Q: What does r2SCAN+U give for Mn4B2S6O25 (P-3)?
A: The average Bader volume per Mn atom is 10.3 Å^3, the average Bader volume per B atom is 1.1 Å^3, the average Bader volume per S atom is 3.4 Å^3 and the average Bader volume per O atom is 15.2 Å^3.

Q: What does DFT-r2SCAN give for Hf10Si7 (P-31m)?
A: The average Bader volume per Hf atom is 15.1 Å^3 and the average Bader volume per Si atom is 22.2 Å^3.

Q: What does r2SCAN+rVV10 give for C₁₀H₁₄BrN₃O₂ (Cc)?
A: The average Bader volume per C atom is 9.9 Å^3, the average Bader volume per H atom is 4.7 Å^3, the average Bader volume per O atom is 20.0 Å^3, the average Bader volume per N atom is 13.6 Å^3 and the average Bader volume per Br atom is 40.6 Å^3.

Q: What does DFT-r2SCAN give for Ba₃Zn₈ (Immm)?
A: The average Bader volume per Ba atom is 28.8 Å^3 and the average Bader volume per Zn atom is 24.0 Å^3.